Compound & Space group & Theory & Result & experiment \\
\hline
Li4ZnAs2 & R3m, No. 160 & the Wannier-Mott model (on r²SCAN's masses and permittivity) & Wannier exciton Bohr radius aX 64.2 Å; Eb (Wannier-Mott) 0.012 eV & - \\
Ca2MgN2 & I4/mmm, No. 139 & HSE06 & calculated Eg 0.37 eV & - \\
Sc5Pt2Sb & I4/mcm, No. 140 & r2SCAN & Fermi velocity 1.83 10⁵ m/s & - \\
Na11Li(PO4)4 & P-421c & r2SCAN & calculated density 2.78 g/cc; energy above the lowest-energy combination of other phases 11 meV per atom; energy of cohesion 4.64 eV/atom & - \\
Zr3Nb2AlSn3 & P63/mcm & r2SCAN & magnetization M 0.00 μ_B/atom & - \\
Cs2SO4 & Fddd & r2SCAN & ΔHf -1.98 eV/atom & Cs2SO4 (Pnma): formation enthalpy -1443 kJ/mol (298 K) \\
ThAs (thorium monoarsenide) & Fm-3m, No. 225 & phonons alone in r²SCAN, at 300 K & electron mean free path at 300 K 7.3 nm & - \\
HfHF3 & R-3m, No. 166 & r2SCAN & magnetization M 0.00 μ_B/atom & - \\
Sr(PF6)F & P21/c, No. 14 & r2SCAN & magnetization M 0.00 μ_B/atom & - \\
CsGeF3 & R3m, No. 160 & r2SCAN & total (electronic + ionic) dielectric constant 10.8 & - \\
Pd2Cu3Hg4In & P4/mmm, No. 123 & r2SCAN & volume 16.7 Å³/atom & - \\
YHCl & R-3m, No. 166 & r2SCAN & localized surface plasmon resonance quality factor −ε1/ε2 at 633 nm 0.00; reflectivity R(λ = 633 nm) 31 %; visible light transmittance of a film 10 nm thick 50 % & - \\